DFT results

r2SCAN+rVV10 predicts that MgN4Si2Zn (space group Pc) has a mass per unit volume of 4.04 g/cm³, a formation energy with respect to competing phases of -3 meV/atom and a cohesive energy Ec of 5.26 eV/atom.